DFT results

| compound | case | functional | maximum I–Ge–I valence angle [degrees] |
|---|---|---|---|
| gaseous GeClI3⁺ | doublet, cation of: chlorotriiodogermane | ωB97X-D3(BJ) | 117 |